Simulation summary

ScGeBiTe4, sheet, +1.5% biaxial strain in its plane by HSEsol (remark: doubtful) => valence band maximum below the vacuum level 6.29 eV
Sc2Pd2Ge3 [Cmcm] by PET-OMat-S (machine-learned potential) (remark: without LO-TO splitting) => top zone-centre optical mode 282 cm^-1
SrZrTeO6 [P312] by TPSS => calculated minimum direct band gap 2.978 eV
PbMgPF [P4/nmm] by SCAN+rVV10 => calculated minimum direct band gap 0.938 eV
Ti4SnSiC2 [P-6m2], -1% uniaxial strain along [11-20] by v2-sregTM => density of states within about 0.2 eV of the Fermi energy 0.407 states/eV per atom
Sn3Ge5Se2Te6 [Cm] by PET-OMat-S (machine-learned potential) => volume 29.2 Å³/atom
ZrTi2PtSi4 [Pm], +0.8% (001) biaxial strain by AM05 => density of states within about 0.2 eV of the Fermi energy 0.511 states/eV per atom
C4H12P10S8 [P-1], under 1 GPa by HSE06+D3(BJ) => calculated minimum direct band gap 1.027 eV